* Zn3BeSe4 [P-43m]: r2SCAN+rVV10 density 5.15 g/cm³, energy above competing phases 16 meV/atom, cohesive energy 3.31 eV/atom
* Ta2CaO6 [Pnma]: r2SCAN density 7.41 g/cm³, energy above competing phases -29 meV/atom, cohesive energy 7.18 eV/atom
* Be2Rh [Fddd]: r2SCAN density 6.73 g/cm³, energy above competing phases 84 meV/atom, cohesive energy 4.84 eV/atom, states at Fermi level 0.37 per eV per atom [expt.: Be2Rh (phase not stated): density = 6.775 g/cm³ (X-ray density)]
* GaSrLi4 [Pmma]: r2SCAN density 2.13 g/cm³, energy above competing phases 42 meV/atom, cohesive energy 1.97 eV/atom, states at Fermi level 0.46 per eV per atom